{"compound": "ordered GaTe₀.₅Se₀.₃₇₅S₀.₁₂₅", "space_group": "No. 156", "method": "PBE+D3(BJ)", "remark": "doubtful: the cell and its end members may not have kept one structure", "E_mix (ref. Ga₂TeSe and Ga₂TeS, both P-6m2) [meV per atom]": 1.220}